Task: estimate the r2SCAN meta-GGA result for rhombohedral silver silicide Ag<sub>6</sub>Si (No. 166).
Answer: atomic volume 17.0 Å^3/atom

Q: What does DFT (PBEsol) give for monoclinic cobalt palladium nickel silicide CoPdNi<sub>2</sub>Si<sub>4</sub> (No. 6) (+3% equibiaxial strain in (001))?
A: The atomic volume is 12.8 Å^3/atom.

Task: estimate the r2SCAN meta-GGA result for rhombohedral indium gallium aluminum nitride In<sub>5</sub>GaAlN<sub>7</sub> (No. 160) (-0.5% [0001] uniaxial strain).
Answer: ΔE vs. the undeformed cell 0.394 meV atom⁻¹ and σ (uniaxial, tension positive) -1.920 GPa

Task: estimate the r2SCAN meta-GGA result for orthorhombic titanium hafnium tantalum silicide TiHf<sub>2</sub>TaSi<sub>4</sub> (No. 47).
Answer: density of states within about 0.2 eV of the Fermi energy 0.487 states/eV per atom